Simulation summary

Formula	Space group	Case	Functional	Remark	Result	measured
iron sulfarsenide (FeAsS)	P2₁/c, no. 14	(100) face, 15.6 Å thick	r2SCAN	doubtful	computed band gap 0.2 eV	bulk FeAsS (P21/c): band gap = 0.78 eV
NiCoSi₂	Pmc2₁, no. 26	(010) face, 5.7 Å thick	r2SCAN	-	density of states within about 0.2 eV of the Fermi level 0.670 states/eV per atom	-